{"compound": "monoclinic YAl3N4", "space_group": "Cm", "system": "V_N, 2a position with (x, y, z) = (0.57, 0, 0.27)", "method": "DD-RSH-CAM", "remark": "further charges may be stable", "transition level above valence band (0/-1) [eV]": 3.73, "transition level below conduction band (0/-1) [eV]": 0.57}
{"compound": "cinnabar mercury(II) telluride", "system": "In_Hg", "method": "r2SCAN+rVV10 with HSE06 band edges", "remark": "further charges may be stable", "transition level above valence band (+1/-1) [eV]": 0.93, "transition level below conduction band (+1/-1) [eV]": 0.03}
{"compound": "muriate of potash", "system": "vacancy-mediated Cl self-diffusion, singly positive", "method": "CCSD(T) embedded in RPA+", "migration barrier (one hop, over the shortest distance, 4.45 Å) [eV]": 0.73}
{"compound": "tetragonal ordered Ge0.5Si0.5S2", "space_group": "I-4", "system": "F_S", "method": "r2SCAN with HSE06 band edges", "transition level above valence band (+1/0) [eV]": 1.74, "transition level below conduction band (+1/0) [eV]": 1.84, "transition level above valence band (0/-1) [eV]": 2.10, "transition level below conduction band (0/-1) [eV]": 1.48}
{"compound": "tetragonal Sr2AgCuO4", "space_group": "P4/mmm", "system": "(111) surface, terminated by O over Sr2AgCuO2", "method": "DFT-r2SCAN", "tensile surface stress averaged over directions [N/m]": 1.1}
{"compound": "C14H12InN5O8", "space_group": "Aea2", "system": "N and O on each other's sites, charge: 0", "method": "r2SCAN+rVV10", "energy to exchange two nearby atoms [eV]": 2.05}
{"compound": "orthorhombic germanous oxide", "space_group": "Pca21", "system": "Li_Ge, in the growth environment that most promotes this defect", "method": "r2SCAN+rVV10 with HSE06 band edges", "formation energy with Fermi level in mid gap [eV]": -0.01}
{"compound": "cubic NiSi64", "space_group": "P-43m", "system": "(110) surface, terminated by 16 Si over 16 Si and 16 Si", "method": "DFT-r2SCAN", "work function [eV]": 5.17}
{"compound": "rhombohedral GST-124", "method": "r2SCAN+rVV10", "nearest neighbours (Ge–Te) [Å]": 2.98, "nearest neighbours (Sb–Te) [Å]": 2.99}
{"compound": "hexagonal La3AgSiS7", "space_group": "P63", "system": "V_Ag", "method": "DD-RSH-CAM", "transition level above valence band (+2/+1) [eV]": 0.15, "transition level below conduction band (+2/+1) [eV]": 2.94, "transition level above valence band (+1/0) [eV]": 0.61, "transition level below conduction band (+1/0) [eV]": 2.48, "transition level above valence band (0/-1) [eV]": 0.94, "transition level below conduction band (0/-1) [eV]": 2.15}
{"compound": "Hf3GaN", "space_group": "Cmcm", "system": "(010) surface, ending in half a plane of Ga over 2 Hf", "method": "DFT-r2SCAN", "work function [eV]": 4.93}
{"compound": "CaCrO4", "space_group": "I41/amd", "system": "C on O's site", "method": "r2SCAN with HSE06 band edges", "remark": "further charges may be stable", "emission width at 300 K (electron capture at charge +2) [eV]": 0.59}
{"compound": "orthorhombic Mg6Pd", "space_group": "Cmcm", "system": "(111) surface, terminated by Mg over Mg and Mg", "method": "DFT-r2SCAN", "outer atoms move out from slab middle (Mg) [Å]": -0.17}
{"compound": "WS2", "system": "N migration by the interstitial mechanism, bulk 2H, charge -1", "method": "DFT-HSE06", "remark": "this method missed its lab check", "migration barrier (within the (0 0 1) plane) [eV]": 2.77}
{"compound": "orthorhombic Ca2Ir2In", "space_group": "Immm", "system": "(101) surface, terminated by a half-occupied layer of In over Ca", "method": "DFT-r2SCAN", "work function [eV]": 3.11}
{"compound": "orthorhombic calcium metastannate", "system": "H_i, in the growth environment that most promotes this defect", "method": "r2SCAN with HSE06 band edges", "formation energy with Fermi level at valence band top (charge +1) [eV]": -1.98, "formation energy with Fermi level at valence band top (charge 0) [eV]": 2.19}